First-principles data

r²SCAN run on orthorhombic B₄ScW (space group Immm, No. 71) finished: bulk elastic modulus = 271 GPa
r2SCAN+rVV10 run on orthorhombic Ba₂KO (space group Cmme, No. 67) finished: bulk elastic modulus = 7 GPa
r²SCAN run on Fe15CoP64 (space group C2) finished: bulk elastic modulus = 144 GPa
r²SCAN run on tetragonal InPd₅Se (space group P4/mmm, No. 123) finished: bulk elastic modulus = 145 GPa
r²SCAN run on orthorhombic Ba₂GaPrS₅ (space group Ima2, No. 46) finished: bulk elastic modulus = 52 GPa
r2SCAN+U run on monoclinic Mg₂O₈Ru₃ (space group C2/m, No. 12) finished: bulk elastic modulus = 137 GPa
r²SCAN run on orthorhombic MgO₃Sn₂ (space group Pnma, No. 62) finished: bulk elastic modulus = 53 GPa
r²SCAN run on BaLaCuTe3 (space group Pnma) finished: bulk elastic modulus = 34 GPa
PBEsol run on tetragonal NbSbZr (space group I4/mmm, No. 139) finished: bulk elastic modulus = 139 GPa
r²SCAN run on tetragonal Mo₂Nb₂W₃ (space group I4/mmm, No. 139) finished: bulk elastic modulus = 262 GPa
r²SCAN run on monoclinic BaHf₄N₆ (space group P2₁/m, No. 11) finished: bulk elastic modulus = 143 GPa
r²SCAN run on Lu17PtAl6O36 (space group P1) finished: bulk elastic modulus = 175 GPa
r2SCAN+U+rVV10 run on monoclinic Cl₈In₂Mn₃ (space group C2/m, No. 12) finished: bulk elastic modulus = 22 GPa
r²SCAN run on monoclinic Ru₃Si₄Zr₂ (space group C2/c, No. 15) finished: bulk elastic modulus = 207 GPa
r²SCAN run on monoclinic AsCsSe₃ (space group P2₁, No. 4) finished: bulk elastic modulus = 14 GPa
r²SCAN run on tetragonal Pd₉Sn₂Ta (space group P4/mmm, No. 123) finished: bulk elastic modulus = 180 GPa